rev-vdW-DF2 gives the band of the rock of CH3 bonded to Si (the highest in wavenumber of 3 such; 3 modes per cell) at the reacting site before the step O-SiMe3* + SiH2(NEt2)2 → O-SiH2(NEt2)* + SiMe3(NEt2) (earlier: SiMe3(NMe2) binds at O-H and loses NMe2 as HNMe2) on SiO₂(101) (α-cristobalite, 4.9 single silanols/nm²) (1.6 nm² cell) (remark: such values missed their lab check in r2SCAN+rVV10) an intensity-weighted centroid of the harmonic frequencies of 841 cm-1.
HSE06 on r2SCAN+rVV10 geometries predicts that an unsupported 6-cation-layer HfO₂ (001) slab cleaved from the tetragonal P42/nmc phase (indexed on a 3.6 × 3.6 × 5.2 Å cell, with 2 × (O replaced by 2 F) on each face per 25 Å² cell) (remark: not checked against measurements; the bare film is only metastable; it may have no barrier to the lower form; only metastable) has a formation energy of the F-substituted slab from the clean slab and HF with loss of H₂O, per O replaced by 2 F (negative if favourable) of -1.679 eV and a change in ionization potential relative to the bare film (from the bulk VBM, averaged over both surfaces) of 0.49 eV.
RPBE//r2SCAN+rVV10 gives the reaction OH* + H* → O* + H2(g) (elimination from an adsorbed fragment; the group's H leaves with the other site's H, and its O atom bonds to that site) at two neighbouring top atoms (Al-OH and Al-H) on H-terminated AlN(0001) apart from the reaction site (H on three top atoms in four, 1.00 nm² cell) (remark: not checked against measurements; the surface rearranged as it relaxed) an E_a from the start of the path of 0.72 eV and a reverse barrier from the adsorbed products of 0.42 eV.
transition-state theory with Eckart tunneling on PBE0-D3(BJ)//ωB97X-D3(BJ) gives the gas-phase ligand exchange SnCl2 + SiH2I2 → SnClI + SiH2ClI (remark: not checked against measurements) a decadic logarithm of the reaction rate constant in cm³ per molecule per second at 100 °C in the high-pressure limit of -19.0, a decadic logarithm of the reaction rate constant in cm³ per molecule per second at 200 °C in the high-pressure limit of -18.2, a decadic logarithm of the reaction rate constant in cm³ per molecule per second at 300 °C in the high-pressure limit of -17.7 and a decadic logarithm of the reaction rate constant in cm³ per molecule per second at 400 °C in the high-pressure limit of -17.3.
rev-vdW-DF2 gives an ordered monolayer of the silanetriol C8H20O3Si (O-H* + R-Si(OH)3 → O-Si(OH)2R* + H2O, R = octyl) on monoclinic ZrO₂(1̄11) hydroxylated to 4.5 bridging OH nm⁻² (4.51 molecules per nm², 2 per cell) (remark: this kind of calculation missed its lab check; such tilts were far too large; the silanes aren't cross-linked; includes a rearrangement of the surface) an average inclination of the tails to the substrate normal of 22 °.
r2SCAN+rVV10 predicts that the reaction 1/2 S2(g) → S(surface) on initially bare Mo(211), after adsorbing 1.0 S per nm² (0.97 nm² cell) (remark: this method missed its lab check; r2SCAN+rVV10's magnetism here may be an artefact) has a ΔE_r averaged over coverage from 0 to this value of -3.72 eV.
DD-PBE0 + transition-state theory with r2SCAN prefactors gives H at an interstitial site in low-density amorphous InGaZnO₄, ρ = 4.75 g cm⁻³ (168-atom sample no. 6) (remark: a learned potential made the glass; the activation energy is too high, to judge by measurements) a log10(D [cm²/s]) (q = +1, T = 100 °C) of -21.2, a log10(D [cm²/s]) (q = +1, T = 200 °C) of -17.2 and a log10(D [cm²/s]) (q = +1, T = 300 °C) of -14.5.
harmonic transition-state theory on RPBE//rev-vdW-DF2 predicts that the reaction Al(CH3CH(CH2)CH3)2(iPr-amd)* → Al(CH3CH(CH2)CH3)2* + iPr-amd* on Al-terminated NiAl(100) (iPr-amd: N,N'-diisopropylacetamidinate) (remark: the reactant is unbound in this method, so this means little) has a log₁₀ of the forward rate constant k_f (s⁻¹) at 200 °C of 13.0, a log₁₀ of the forward rate constant k_f (s⁻¹) at 300 °C of 13.1 and a log₁₀ of the forward rate constant k_f (s⁻¹) at 400 °C of 13.1.
ωB97M-V/SMD//B3LYP-D4 gives the aqueous GeH₂(SiH₃)-SiH₃ + HF + H₃O⁺ reaction (Ge–Si cleavage, SiGe cluster model) (3 further explicit waters, etchant at 1 mol/L, its parts already together, dissociative path) (remark: this method missed its lab check; no saddle was found, so a constrained structure stands in for it) a TS2 free energy at 25 °C referenced to infinitely separated reactants (Ge-F bond forming, 2 H transfers) of 140.0 kJ mol⁻¹.
r2SCAN+rVV10 predicts that one Xe atom on free-standing graphene with a six-atom hole (one ring) (at the transition state for passing through) has a vertical distance from the central plane of the sheet of 0.44 Å, an in-plane radial distance r from the defect center of 0.00 Å, a QTAIM charge of Xe of 0.23 e, a distance from the guest Xe to the nearest C atom in the sheet of 2.97 Å, a pore expansion (mean in-plane displacement of the nearest atoms away from the guest) of 0.01 Å and a largest sheet-atom displacement of 0.01 Å.
RPBE ΔSCF on r2SCAN+rVV10 geometries gives a surface Ru atom (bonded to H and 9 Ru; 1.2 Å below the adsorbate-free surface's top heavy atom) beside reacted ZnEt2 (split into C2H5Zn (on Ru) and C2H5 (on Ru)) on Ru(0001) with one hcp-bound O atom per four top-layer Ru atoms (2×2 periodicity) (coverage 0.57 per nm²) (remark: its lab check passed, but had no case like this; other products may be lower) a Ru 3d5/2 core-level binding energy relative to E_F (calibrated against one experimental peak) of 279.56 eV and a Ru 3d5/2 core-level shift with respect to the substrate line of -0.44 eV.
DFT-r2SCAN predicts that an O atom (bonded to 3 In and 1 Ga; 3.85 Å from the defect) at interstitial H (charge -1; as a hydroxyl; nearest metals In at 2.5 Å, Ga at 2.7 Å, In at 2.8 Å, In at 2.8 Å and Ga at 2.9 Å) in amorphous InGaO_x (In/Ga = 2/1) (remark: not checked against measurements; a learned potential made the glass; it may ionize in a larger cell; metals trap two of the electrons, and in HSE06 such forms are almost never as stable as charge +1; includes a lasting rearrangement of the glass; without the cell's charged background, about 0.2 eV higher per unit of positive charge; with the core hole its sign may differ) has an O 1s BE shift (initial state only) vs. mean O BE of the defect-free film of 0.22 eV and an initial-state contribution to the O 1s binding energy shift, referenced to the same atom with no defect present of 0.08 eV.
DFT-r2SCAN gives a defect pair of a phosphorus substitutional and a sulfur substitutional in diamond-cubic Ge (at the measured lattice, charge +1) (remark: such values missed their lab check; one k-point can split like atoms by about 0.3 eV) an initial-state chemical shift of the germanium 2p binding energy for one atom 3.0 Å from the centre of the defect, referenced to the perfect lattice of 0.80 eV, an initial-state Ge 2p core-level shift (CLS) in binding energy vs. pristine bulk, mean over 2 atoms 3.1 Å from the defect centre of 0.81 eV, an initial-state Ge 2p core-level shift (CLS) in binding energy vs. pristine bulk, mean over 3 atoms 3.2 Å from the defect centre of 0.30 eV, an initial-state Ge 2p core-level shift (CLS) in binding energy vs. pristine bulk, mean over 4 atoms 4.1 Å from the defect centre of 0.31 eV, an initial-state Ge 2p core-level shift (CLS) in binding energy vs. pristine bulk, mean over 5 atoms 4.2 Å from the defect centre of 0.23 eV and an initial-state Ge 2p core-level shift (CLS) in binding energy vs. pristine bulk, mean over 3 atoms 5.0 Å from the defect centre of 0.15 eV.
DD-PBE0 on HSE06 geometries predicts that a defect pair of a beryllium substitutional on gallium and an interstitial hydrogen atom in β-Ga₂O₃ (charge +1, spin 1/2, on the Ga site with 4 O at a mean 1.84 Å, about C1 symmetry, nucleus: Be with 4 O at 1.58 to 1.79 Å, part of the defect, 1.73 Å from the atom with the most spin) has an A_iso(⁹Be) of 2.83 MHz, a ⁹Be anisotropic hyperfine parameter b (A∥ = a + 2b) of -1.22 MHz, a ⁹Be quadrupole coupling constant of -0.87 MHz and a spin density integrated over the atom's Voronoi cell of -0.006 electrons.
DFT-r2SCAN predicts that an In atom (bonded to 5 O; 3.45 Å from the defect) at interstitial H (charge -1; as H on metal; nearest metals Zn at 1.8 Å, Ga at 1.8 Å, Zn at 2.2 Å, Zn at 2.5 Å and Zn at 2.7 Å) in amorphous phase of In-Ga-Zn-O with 1:1:4 cation stoichiometry (remark: not checked against measurements; a learned potential made the glass; usually not the lowest form at this charge; without the cell's charged background, about 0.2 eV higher per unit of positive charge; with the core hole its sign may differ) has an In 1s BE shift (initial state only) vs. mean In BE of the defect-free film of 0.17 eV and an initial-state contribution to the In 1s binding energy shift, referenced to the same atom with no defect present of -0.01 eV.
rev-vdW-DF2 predicts that the band of the rock of CH3 bonded to N (the highest in wavenumber of 3 such; one mode per cell) at the reacting site before the step NMe2* + H* → HNMe2 (earlier: HNMe2 dissociates at a bond to H) on bare Rh(111) (1.0 nm² cell) (remark: not checked against measurements) has an IR intensity per cell with the field normal to the surface of 0.6 km/mol.